DFT results

r²SCAN+rVV10 gives ScPdAs (space group Pnma) an incompressibility of 136 GPa.